DFT results

C12H10ClF3O3 (P-1); r2SCAN+rVV10 shifted to the HSE06 gap; refractive index at long wavelengths 1.70; electronic permittivity 2.88; refractive index at 589 nm 1.75; birefringence at long wavelengths 0.298; birefringence at 589 nm 0.366; Abbe number 18
Sc3US6 (P21/m); r2SCAN shifted to the HSE06 gap; refractive index at long wavelengths 3.81; electronic permittivity 14.5; refractive index at 589 nm 2.90; birefringence at long wavelengths 1.293; birefringence at 589 nm 0.233; onset of direct absorption at 1 per μm 0.47 eV
ZrF4 (Ccce); r2SCAN+rVV10 shifted to the HSE06 gap; refractive index at long wavelengths 1.61; electronic permittivity 2.59; refractive index at 589 nm 1.62; birefringence at long wavelengths 0.091; birefringence at 589 nm 0.094; Abbe number 76 [measured: ZrF4 (monoclinic, C2/c): refractive index 1.59 (at 589 nm, single value)]
Rb2Ce2MgSe6 (C2/m); r2SCAN+rVV10 shifted to the HSE06 gap; refractive index at long wavelengths 2.39; electronic permittivity 5.72; refractive index at 589 nm 2.92; birefringence at long wavelengths 0.298; birefringence at 589 nm 0.729; onset of direct absorption at 1 per μm 2.18 eV